{"compound": "hydroxylated α-cristobalite SiO2(101) (single silanols, 4.9 OH/nm²)", "system": "N atom (in C9H23HfN3; bonded to 2 C and Hf) of the adsorbed product of the step O-Hf(NEtMe)3* + H → O-Hf(NEtMe)2(NMeCHMe)* + H2 (earlier: Hf(NEtMe)4 binds at O-H and loses NEtMe as HNEtMe), at a coverage of 0.61/nm²", "method": "HSE06 ΔSCF on r²SCAN+rVV10 geometries", "remark": "not checked against measurements; the product may have lower forms", "core-level N 1s binding-energy shift (relative to N bonded to 2 C and Hf in gaseous Hf(NEtMe)4) [eV]": -0.13}